First-principles data

Within PBE+D3+SOC, Zn4SSeTe2 (space group Pm) (1.5 GPa) is found to have a theoretical band gap of 1.0 eV.

Within SevenNet-0 (machine-learned potential), ScNbO4 (space group P-4m2) (at 15 GPa) (remark: doubtful) is found to have a volume of 10 Å³/atom.

Within PET-OMat-S (machine-learned potential), ScIn3B3 (space group R3m) is found to have an elastic constant C44 of 30.33 GPa.

Within PBEsol, Co3Ni2Si10 (space group C2/m) (+2% uniaxial strain along [001]) is found to have a density of states within about 0.4 eV of the Fermi level of 0.221 states/eV per atom, an energy relative to the unstrained cell of 4.345 meV/atom and a uniaxial stress, positive in tension of 5.302 GPa.